Simulation summary

We ran r2SCAN+rVV10 on Y$_{5}$Hf$_{3}$N$_{8}$ (R$\bar{3}$m, rhombohedral) and found that its shear modulus is 158 GPa and its modulus of elasticity in tension is 381 GPa.
We ran RPBE on GdSn$_{2}$(131) (Cmcm, orthorhombic) and found that its N adsorption energy (RPBE) is -0.91 eV.
When HgZnTe$_{2}$ (I$\bar{4}$2d, tetragonal) is calculated with HSE06, the calculated minimum direct band gap is 1.05 eV and the calculated band gap with SOC is 0.75 eV.
When CdSiN2 (Pna21) is calculated with a search for hops corrected in HSE06 (with a learned potential, which alone relaxed some or all structures) (remark: here with no correction for the supercell's size), the HSE06-calculated migration energy E$_{m}$ of Cu_i along the easiest route is 0.721 eV.
We ran r2SCAN on Ba$_{2}$LaNbO$_{6}$ (C2/m, monoclinic) and found that its enthalpy of formation is -3.30 eV/atom.
We ran HSE06 on edgarbaileyite (Hg$_{6}$Si$_{2}$O$_{7}$) and found that its calculated minimum direct band gap is 2.61 eV.
When a dilute Pd solute in Ta$_{3}$AlC (Cmcm, orthorhombic) is calculated with r2SCAN, the ΔH$_{sol}$(Pd) is -0.06 eV, the enthalpy of solution of Pd at saturation is 1.68 eV and the V(cell with one Pd solute) − V(pristine cell) is 0.9 Å^3.
When hollandite BaTi$_{6}$O$_{12}$(110) (I4/m, tetragonal) is calculated with r2SCAN+U, the H$_{2}$O adsorption energy (ΔE$_{ads}$) at a cationic metal or metalloid center is -1.00 eV, the NH$_{3}$ adsorption energy (ΔE$_{ads}$) at a cationic metal or metalloid center is -0.95 eV and the adsorption energy difference (H$_{2}$O minus NH$_{3}$) at a metal or metalloid cation site is -0.05 eV.